Computed values

crystal	symmetry	case	theory	work function Φ [eV]
Nb6O(1-20) surface	No. 2	-	r2SCAN	4.14
ZrMo3N6(0001) surface	No. 193	-	PBEsol	7.15
Pt2B(110) surface	No. 58	-	r2SCAN	5.00
ZrP2	I4/mcm	(101) surface	r2SCAN	4.67
Rh3Sn	Pm-3m	(211) surface	r2SCAN	4.54
LiRu3(0001) surface	No. 164	-	r2SCAN	3.66
Sc3Zr4N8(111) surface	No. 12	-	r2SCAN	2.67
Ti2Mo2GeC3	P63/mmc	(10-10) surface	r2SCAN	3.87
CaSc4O6	Cmcm	(130) surface	r2SCAN	2.53
Zr2(OH)2C(0001) surface	No. 166	-	r2SCAN+D4	2.09
NaWO3(001) surface	No. 2	-	r2SCAN	2.50
C15 SrIr2(331) surface	-	-	r2SCAN	3.03